Computed values

wurtzite GaN [P63mc], vacancy on the gallium sublattice paired with oxygen incorporated on the nitrogen sublattice, charge 0, spin 1, about Cs symmetry, nucleus: Ga with 4 N at 1.88 to 1.99 Å, 4.68 Å from the atom with the most spin | PBEsol on HSE06 geometries (remark: the ground state is unsure; the isotropic part lacks core polarization) | isotropic hyperfine parameter a(⁶⁹Ga): -17.3 MHz | Ga-69 dipolar hyperfine constant A_dip (A∥ = A_iso + 2A_dip): 1.25 MHz